Calculated properties

According to DFT-r2SCAN, CdSiN2 [R3m] has a volume of 12.2 Å³/atom.
According to MACE-MPA-0 (machine-learned potential), ZrHf2Ge3N8 [P1] has a shear modulus (Hill average) of 49.36 GPa, a Young's modulus (Hill average) of 129.2 GPa, a Poisson's ratio (Hill average) of 0.309, a longitudinal speed of sound in a polycrystal of 4.961 km/s, a transverse speed of sound in a polycrystal of 2.609 km/s and an elastic Debye temperature of 372.0 K.
At the PET-MAD-S 1.6+D3(BJ) (machine-learned potential) level, Ga5P3Sb2 [R3m] shows a volume of 23.1 Å³/atom.
At the DFT (LDA) level, TiGeC2 [P63mc] (-0.8% biaxial strain in the (0001) plane) shows a strain normal to the (0001) plane of 0.446 %.
According to revPBE, TaW2 [I4/mmm] has a density of states within about 0.2 eV of the Fermi level of 0.401 states/eV per atom and a mean Fermi velocity of 7.349 10⁵ m/s.
At the PET-OMat-S+D3(BJ) (machine-learned potential) level, Hg5S3SeTe [Imm2] shows a volume of 28.4 Å³/atom.
At the DFT-r2SCAN level, GeSe2 (germanium diselenide) [I-42d] shows a hole mass (harmonic mean over directions) of 0.524 m_e.
At the DFT-PBE level, PbGe3SSe3 [R3m] shows an electron effective mass of 0.41 m_e.